Computed values

Within scalar-relativistic Hartree-Fock, a pair of neutral Ar and Y atoms in vacuum (lowest electronic state found, relative to the separate atoms) (remark: not checked against measurements) is found to have an interaction energy (0.6 Å apart) of 760.7 eV, an interaction energy (0.7 Å apart) of 481.9 eV, an interaction energy (0.8 Å apart) of 318.1 eV, an interaction energy (0.9 Å apart) of 211.9 eV, an interaction energy (1 Å apart) of 141.2 eV and an interaction energy (1.1 Å apart) of 97.55 eV.
Within scalar-relativistic PBE0, a pair of neutral Lu and Bi atoms in vacuum (lowest electronic state found, relative to the separate atoms) (remark: not checked against measurements; lacks spin-orbit coupling, which matters here) is found to have an interaction energy (1.2 Å apart) of 145.2 eV, an interaction energy (1.3 Å apart) of 96.98 eV, an interaction energy (1.4 Å apart) of 65.14 eV, an interaction energy (1.5 Å apart) of 43.53 eV, an interaction energy (1.6 Å apart) of 28.99 eV and an interaction energy (1.8 Å apart) of 12.31 eV.
Within scalar-relativistic Hartree-Fock, a pair of neutral Rh and Lu atoms in vacuum (lowest electronic state found, relative to the separate atoms) (remark: not checked against measurements) is found to have an interaction energy (1.4 Å apart) of 28.96 eV, an interaction energy (1.5 Å apart) of 17.09 eV, an interaction energy (1.6 Å apart) of 9.863 eV, an interaction energy (1.8 Å apart) of 2.971 eV and an interaction energy (2 Å apart) of 0.590 eV.
Within scalar-relativistic CCSD(T), an isolated pair of neutral O and Ne atoms (lowest electronic state found, relative to the separate atoms) (remark: not checked against measurements) is found to have an interaction energy (0.3 Å apart) of 863.1 eV, an interaction energy (0.35 Å apart) of 600.9 eV, an interaction energy (0.4 Å apart) of 423.8 eV, an interaction energy (0.45 Å apart) of 302.7 eV, an interaction energy (0.5 Å apart) of 219.3 eV and an interaction energy (0.6 Å apart) of 118.6 eV.
an isolated pair of neutral Si and Sc atoms (lowest electronic state found, relative to the separate atoms) was studied in scalar-relativistic Hartree-Fock (remark: not checked against measurements), where its interaction energy (1.6 Å apart) equals 7.684 eV, its interaction energy (1.8 Å apart) equals 3.895 eV, its interaction energy (2 Å apart) equals 1.601 eV and its interaction energy (2.2 Å apart) equals -0.034 eV.
an isolated pair of neutral Zn and Os atoms (lowest electronic state found, relative to the separate atoms) was studied in scalar-relativistic Hartree-Fock (remark: not checked against measurements), where its interaction energy (0.8 Å apart) equals 448.1 eV and its interaction energy (0.9 Å apart) equals 270.0 eV.
Within scalar-relativistic ωB97M-V, an isolated pair of neutral Ar and In atoms (lowest electronic state found, relative to the separate atoms) (remark: not checked against measurements) is found to have an interaction energy (0.6 Å apart) of 940.2 eV, an interaction energy (0.7 Å apart) of 556.7 eV, an interaction energy (0.8 Å apart) of 337.1 eV, an interaction energy (0.9 Å apart) of 214.0 eV, an interaction energy (1 Å apart) of 141.8 eV and an interaction energy (1.1 Å apart) of 96.79 eV.
a pair of neutral B and Na atoms in vacuum (lowest electronic state found, relative to the separate atoms) was studied in scalar-relativistic r²SCAN (remark: not checked against measurements), where its interaction energy (0.05 Å apart) equals 11363.5 eV, its interaction energy (0.07 Å apart) equals 7278.4 eV, its interaction energy (0.1 Å apart) equals 4359.4 eV, its interaction energy (0.125 Å apart) equals 3068.7 eV, its interaction energy (0.15 Å apart) equals 2256.6 eV and its interaction energy (0.2 Å apart) equals 1343.4 eV.
a pair of neutral B and Cl atoms in vacuum (lowest electronic state found, relative to the separate atoms) was studied in scalar-relativistic PBE0 (remark: not checked against measurements), where its interaction energy (0.07 Å apart) equals 10969.3 eV, its interaction energy (0.1 Å apart) equals 6508.7 eV, its interaction energy (0.125 Å apart) equals 4584.4 eV, its interaction energy (0.15 Å apart) equals 3401.7 eV, its interaction energy (0.2 Å apart) equals 2075.3 eV and its interaction energy (0.25 Å apart) equals 1360.5 eV.
a pair of neutral Ag and Pb atoms in vacuum (lowest electronic state found, relative to the separate atoms) was studied in scalar-relativistic CCSD(T) (remark: not checked against measurements), where its interaction energy (0.9 Å apart) equals 517.6 eV, its interaction energy (1 Å apart) equals 329.8 eV and its interaction energy (1.1 Å apart) equals 215.0 eV.
Within scalar-relativistic Hartree-Fock, a pair of neutral Cr and Zn atoms in vacuum (lowest electronic state found, relative to the separate atoms) (remark: not checked against measurements) is found to have an interaction energy (2 Å apart) of 2.426 eV, an interaction energy (2.2 Å apart) of 1.251 eV and an interaction energy (2.4 Å apart) of 0.642 eV.
Within scalar-relativistic Hartree-Fock, a pair of neutral Si and Mo atoms in vacuum (lowest electronic state found, relative to the separate atoms) (remark: not checked against measurements) is found to have an interaction energy (1.1 Å apart) of 71.78 eV, an interaction energy (1.2 Å apart) of 46.86 eV, an interaction energy (1.3 Å apart) of 30.34 eV, an interaction energy (1.4 Å apart) of 19.83 eV, an interaction energy (1.5 Å apart) of 13.06 eV and an interaction energy (1.6 Å apart) of 8.606 eV.
the Na–Na pair (neutral atoms, isolated) (lowest electronic state found, relative to the separate atoms) was studied in scalar-relativistic PBE0 (remark: not checked against measurements), where its interaction energy (0.8 Å apart) equals 92.05 eV, its interaction energy (0.9 Å apart) equals 56.11 eV, its interaction energy (1 Å apart) equals 34.23 eV, its interaction energy (1.1 Å apart) equals 21.21 eV, its interaction energy (1.2 Å apart) equals 13.42 eV and its interaction energy (1.3 Å apart) equals 8.711 eV.
Within scalar-relativistic PBE0, an isolated pair of neutral Rb and Hf atoms (lowest electronic state found, relative to the separate atoms) (remark: not checked against measurements; lacks spin-orbit coupling, which matters here) is found to have an interaction energy (1.1 Å apart) of 145.6 eV, an interaction energy (1.2 Å apart) of 96.89 eV, an interaction energy (1.3 Å apart) of 65.56 eV, an interaction energy (1.4 Å apart) of 44.83 eV, an interaction energy (1.5 Å apart) of 31.01 eV and an interaction energy (1.6 Å apart) of 21.45 eV.
the Pd–Pd pair (neutral atoms, isolated) (lowest electronic state found, relative to the separate atoms) was studied in scalar-relativistic MP2 (remark: not checked against measurements; less sure, as one determinant describes the pair poorly), where its interaction energy (0.45 Å apart) equals 4102.9 eV.
a pair of neutral Re and Hg atoms in vacuum (lowest electronic state found, relative to the separate atoms) was studied in scalar-relativistic ωB97M-V (remark: not checked against measurements; lacks spin-orbit coupling, which matters here), where its interaction energy (1.2 Å apart) equals 136.1 eV, its interaction energy (1.3 Å apart) equals 89.56 eV, its interaction energy (1.4 Å apart) equals 60.01 eV, its interaction energy (1.5 Å apart) equals 40.93 eV, its interaction energy (1.6 Å apart) equals 28.00 eV and its interaction energy (1.8 Å apart) equals 13.08 eV.
Within scalar-relativistic CCSD(T), an isolated pair of neutral B and P atoms (lowest electronic state found, relative to the separate atoms) (remark: not checked against measurements) is found to have an interaction energy (0.35 Å apart) of 587.6 eV, an interaction energy (0.4 Å apart) of 419.2 eV, an interaction energy (0.45 Å apart) of 304.8 eV, an interaction energy (0.5 Å apart) of 226.0 eV, an interaction energy (0.6 Å apart) of 131.9 eV and an interaction energy (0.7 Å apart) of 82.55 eV.
a pair of neutral Rb and Lu atoms in vacuum (lowest electronic state found, relative to the separate atoms) was studied in scalar-relativistic PBE0 (remark: not checked against measurements), where its interaction energy (0.35 Å apart) equals 8954.1 eV, its interaction energy (0.4 Å apart) equals 6109.1 eV, its interaction energy (0.45 Å apart) equals 4306.9 eV, its interaction energy (0.5 Å apart) equals 3096.7 eV, its interaction energy (0.6 Å apart) equals 1622.5 eV and its interaction energy (0.7 Å apart) equals 909.0 eV.
a pair of neutral Na and K atoms in vacuum (lowest electronic state found, relative to the separate atoms) was studied in scalar-relativistic LDA (remark: not checked against measurements), where its interaction energy (2.6 Å apart) equals -0.337 eV and its interaction energy (2.8 Å apart) equals -0.558 eV.
a pair of neutral Cs and Ir atoms in vacuum (lowest electronic state found, relative to the separate atoms) was studied in scalar-relativistic r²SCAN (remark: not checked against measurements), where its interaction energy (0.4 Å apart) equals 8891.8 eV, its interaction energy (0.45 Å apart) equals 6193.1 eV, its interaction energy (0.5 Å apart) equals 4469.4 eV, its interaction energy (0.6 Å apart) equals 2487.0 eV, its interaction energy (0.7 Å apart) equals 1434.7 eV and its interaction energy (0.8 Å apart) equals 858.1 eV.
an isolated pair of neutral Fe and Bi atoms (lowest electronic state found, relative to the separate atoms) was studied in scalar-relativistic r²SCAN (remark: not checked against measurements), where its interaction energy (0.35 Å apart) equals 7730.4 eV, its interaction energy (0.4 Å apart) equals 5290.5 eV, its interaction energy (0.45 Å apart) equals 3749.1 eV, its interaction energy (0.5 Å apart) equals 2716.0 eV, its interaction energy (0.6 Å apart) equals 1459.1 eV and its interaction energy (0.7 Å apart) equals 819.5 eV.
Within scalar-relativistic ωB97M-V, a pair of neutral Cr and Ni atoms in vacuum (lowest electronic state found, relative to the separate atoms) (remark: not checked against measurements) is found to have an interaction energy (0.25 Å apart) of 7345.6 eV, an interaction energy (0.3 Å apart) of 4725.6 eV, an interaction energy (0.35 Å apart) of 3211.1 eV, an interaction energy (0.4 Å apart) of 2281.4 eV, an interaction energy (0.45 Å apart) of 1605.1 eV and an interaction energy (0.5 Å apart) of 1118.7 eV.
an isolated pair of neutral Ni and Hg atoms (lowest electronic state found, relative to the separate atoms) was studied in scalar-relativistic MP2 (remark: not checked against measurements; far from CCSD(T), as second order isn't enough), where its interaction energy (2.2 Å apart) equals -1.180 eV.
Within scalar-relativistic LDA, an isolated pair of neutral Fe and Re atoms (lowest electronic state found, relative to the separate atoms) (remark: not checked against measurements; lacks spin-orbit coupling, which matters here) is found to have an interaction energy (1.6 Å apart) of -1.243 eV, an interaction energy (1.8 Å apart) of -3.705 eV and an interaction energy (2 Å apart) of -3.597 eV.
a pair of neutral Cr and Cu atoms in vacuum (lowest electronic state found, relative to the separate atoms) was studied in scalar-relativistic Hartree-Fock (remark: not checked against measurements), where its interaction energy (1.2 Å apart) equals 33.97 eV, its interaction energy (1.3 Å apart) equals 22.64 eV, its interaction energy (1.4 Å apart) equals 15.55 eV, its interaction energy (1.5 Å apart) equals 10.80 eV, its interaction energy (1.6 Å apart) equals 7.346 eV and its interaction energy (1.8 Å apart) equals 3.402 eV.
Within scalar-relativistic Hartree-Fock, an isolated pair of neutral Li and Ta atoms (lowest electronic state found, relative to the separate atoms) (remark: not checked against measurements) is found to have an interaction energy (0.125 Å apart) of 9207.2 eV, an interaction energy (0.15 Å apart) of 6573.3 eV, an interaction energy (0.2 Å apart) of 3633.4 eV, an interaction energy (0.25 Å apart) of 2197.6 eV, an interaction energy (0.3 Å apart) of 1430.4 eV and an interaction energy (0.35 Å apart) of 978.5 eV.
Within scalar-relativistic r²SCAN, a pair of neutral Be and Xe atoms in vacuum (lowest electronic state found, relative to the separate atoms) (remark: not checked against measurements) is found to have an interaction energy (1.5 Å apart) of 10.95 eV, an interaction energy (1.6 Å apart) of 7.930 eV, an interaction energy (1.8 Å apart) of 4.362 eV, an interaction energy (2 Å apart) of 2.556 eV, an interaction energy (2.2 Å apart) of 1.564 eV and an interaction energy (2.4 Å apart) of 0.975 eV.
Within scalar-relativistic CCSD(T), a pair of neutral Y and Xe atoms in vacuum (lowest electronic state found, relative to the separate atoms) (remark: not checked against measurements) is found to have an interaction energy (0.9 Å apart) of 408.5 eV, an interaction energy (1 Å apart) of 276.3 eV, an interaction energy (1.1 Å apart) of 192.3 eV, an interaction energy (1.2 Å apart) of 135.9 eV, an interaction energy (1.3 Å apart) of 96.83 eV and an interaction energy (1.4 Å apart) of 69.55 eV.
Within scalar-relativistic MP2, a pair of neutral La and W atoms in vacuum (lowest electronic state found, relative to the separate atoms) (remark: not checked against measurements; lacks spin-orbit coupling, which matters here; far from CCSD(T), as second order isn't enough) is found to have an interaction energy (1.6 Å apart) of 14.86 eV and an interaction energy (1.8 Å apart) of 1.869 eV.
a pair of neutral Be and As atoms in vacuum (lowest electronic state found, relative to the separate atoms) was studied in scalar-relativistic PBE0 (remark: not checked against measurements), where its interaction energy (1.4 Å apart) equals 4.909 eV, its interaction energy (1.5 Å apart) equals 2.415 eV, its interaction energy (1.6 Å apart) equals 0.783 eV, its interaction energy (1.8 Å apart) equals -0.797 eV and its interaction energy (2 Å apart) equals -1.281 eV.
a pair of neutral Hf and Ta atoms in vacuum (lowest electronic state found, relative to the separate atoms) was studied in scalar-relativistic ωB97M-V (remark: not checked against measurements), where its interaction energy (0.4 Å apart) equals 9983.5 eV, its interaction energy (0.45 Å apart) equals 6949.0 eV, its interaction energy (0.5 Å apart) equals 4897.8 eV, its interaction energy (0.6 Å apart) equals 2497.4 eV, its interaction energy (0.7 Å apart) equals 1332.0 eV and its interaction energy (0.8 Å apart) equals 749.7 eV.
a pair of neutral O and Cr atoms in vacuum (lowest electronic state found, relative to the separate atoms) was studied in scalar-relativistic ωB97M-V (remark: not checked against measurements), where its interaction energy (0.4 Å apart) equals 816.7 eV, its interaction energy (0.45 Å apart) equals 591.4 eV, its interaction energy (0.5 Å apart) equals 426.6 eV, its interaction energy (0.6 Å apart) equals 220.3 eV, its interaction energy (0.7 Å apart) equals 116.2 eV and its interaction energy (0.8 Å apart) equals 63.30 eV.